Compound  Space group  System  Method  Remark  Result
Fe-Pt-Mn compound Fe₂Pt₃Mn₂  C2/m, No. 12  -  DFT (PBEsol)  not the ground state  density of states within about 0.2 eV of the Fermi level 0.842 states/eV per atom; spin polarisation near the Fermi level 1.51 %; largest spin moment on one atom 3.472 μB
Sc2Mn2Ga2C  C2/m  at 10 GPa  DFT-LDA  -  density of states within about 0.2 eV of the Fermi level 0.560 states/eV per atom
hafnium niobium cobalt germanide (HfNbCoGe₂)  C2/m, No. 12  +2% biaxial strain in the (001) plane  OFR2  -  density of states within about 0.2 eV of the Fermi level 0.571 states/eV per atom
ZrCuGa  P63/mmc  -  HSE06 hybrid DFT  -  density of states within about 0.2 eV of the Fermi level 0.566 states/eV per atom
Zr-Co-Al compound ZrCo₄Al₅  P4/mmm, No. 123  -  HSE06 hybrid DFT  -  density of states within about 0.2 eV of the Fermi level 0.170 states/eV per atom
WHfS₃Se  R3m, No. 160  -  DFT-LDA  -  density of states within about 0.2 eV of the Fermi level 0.265 states/eV per atom
TaFeLaBaO₆  Cm, No. 8  -  BLYP  -  density of states within about 0.2 eV of the Fermi level 0.438 states/eV per atom; spin polarisation near the Fermi level -100 %; largest spin moment on one atom 3.392 μB
Zr-Ta-Nb compound ZrTa₆Nb₂  P3̄m1, No. 164  -  SCAN  -  density of states within about 0.2 eV of the Fermi level 1.359 states/eV per atom
Ru-Mo compound RuMo₃  P2₁/m, No. 11  -  DFT-LDA  -  density of states within about 0.2 eV of the Fermi level 0.967 states/eV per atom
MnAl2  P4/mmm  on the lattice of MnGa2  r2SCAN meta-GGA  -  density of states within about 0.2 eV of the Fermi level 0.432 states/eV per atom; mean Fermi velocity 5.169 10⁵ m/s; spin polarisation near the Fermi level -23.16 %; shear modulus (Hill average) 71.24 GPa; Young's modulus (Hill average) 168.7 GPa; elastic constant C11 216.0 GPa
nickel vanadium germanide (NiVGe)  I4/mmm, No. 139  -  DFT-LDA  -  density of states within about 0.2 eV of the Fermi level 0.933 states/eV per atom
scandium cobalt aluminum germanide (Sc₂CoAlGe)  C2/m, No. 12  -  DFT-LDA  -  density of states within about 0.2 eV of the Fermi level 0.729 states/eV per atom
Sr-Co-Cu-Zn compound SrCoCuZn  R3m, No. 160  on the lattice of SrPdCuZn  r2SCAN meta-GGA  -  density of states within about 0.2 eV of the Fermi level 0.587 states/eV per atom; mean Fermi velocity 4.446 10⁵ m/s; spin polarisation near the Fermi level -34.07 %; largest spin moment on one atom 1.812 μB
Zn₄PbS₃Se₂  I4mm, No. 107  -  r2SCAN meta-GGA  -  density of states within about 0.2 eV of the Fermi level 0.084 states/eV per atom
tantalum diselenide  R3̄m, No. 166  +1.6% biaxial strain in the (0001) plane  r²SCAN+rVV10  -  density of states within about 0.2 eV of the Fermi level 0.587 states/eV per atom; mean Fermi velocity 4.692 10⁵ m/s
PdIrGe₂Si₂  R3̄m, No. 166  -  r2SCAN meta-GGA  -  density of states within about 0.2 eV of the Fermi level 0.235 states/eV per atom
Ta-W compound Ta₂W₃  I4/mmm, No. 139  -  r²SCAN+SOC  -  density of states within about 0.2 eV of the Fermi level 0.497 states/eV per atom
AlB2-type titanium diboride  P6/mmm, No. 191  -  LAK  -  density of states within about 0.2 eV of the Fermi level 0.137 states/eV per atom
Sn₂MoS₂Se₄  P3m1, No. 156  at 3 GPa  rev-vdW-DF2  -  density of states within about 0.2 eV of the Fermi level 0.212 states/eV per atom
Mn-Co compound MnCo  Pnma, No. 62  -  BEEF-vdW  -  density of states within about 0.2 eV of the Fermi level 1.200 states/eV per atom
NaCu3S2  R-3m  -  r²SCAN-L  -  density of states within about 0.2 eV of the Fermi level 0.102 states/eV per atom
ordered MnAl₀.₅In₀.₅  P4/mmm, No. 123  -  HISS  -  density of states within about 0.2 eV of the Fermi level 0.289 states/eV per atom; spin polarisation near the Fermi level 2.00 %; largest spin moment on one atom 4.490 μB
calcium lanthanum iridium arsenide (CaLaIr₄As₄)  P4/mmm, No. 123  -  DFT (PBEsol)  -  density of states within about 0.2 eV of the Fermi level 0.533 states/eV per atom
Zr₄C₂PSe  P6̄m2, No. 187  -  r²SCAN+SOC  -  density of states within about 0.2 eV of the Fermi level 0.358 states/eV per atom
scandium arsenide  P6₃/mmc, No. 194  on the lattice of ScSb  WC  -  density of states within about 0.2 eV of the Fermi level 0.192 states/eV per atom; mean Fermi velocity 3.868 10⁵ m/s
CrMn₂GeS₆  R3, No. 146  +4.5% uniaxial strain along [0001], other dimensions held  HSE06 hybrid DFT  -  density of states within about 0.2 eV of the Fermi level 0.172 states/eV per atom; spin polarisation near the Fermi level 38.80 %; largest spin moment on one atom 3.839 μB
copper zinc silicide (Cu₂ZnSi₂)  C2/m, No. 12  +2% biaxial strain in the (001) plane, other dimensions held  DFT-LDA  -  density of states within about 0.2 eV of the Fermi level 0.315 states/eV per atom
Hf3NiRh2  P4/mmm  -  MGGAC  -  density of states within about 0.2 eV of the Fermi level 0.889 states/eV per atom
Co-Ga-Al compound CoGa₂Al₆  P6̄2m, No. 189  -  MGGAC  -  density of states within about 0.2 eV of the Fermi level 0.289 states/eV per atom
Ti2Ta2Nb2C3  C2/m  +1.5% biaxial strain in the (001) plane  LDA+SOC  -  density of states within about 0.2 eV of the Fermi level 0.673 states/eV per atom
In₃B₂Sb₅  I4̄m2, No. 119  -  HSE06 hybrid DFT  -  density of states within about 0.2 eV of the Fermi level 0.036 states/eV per atom
Cr-Ni compound Cr₃Ni  Cmmm, No. 65  -  MS-PBEl  -  density of states within about 0.2 eV of the Fermi level 0.865 states/eV per atom; mean Fermi velocity 3.363 10⁵ m/s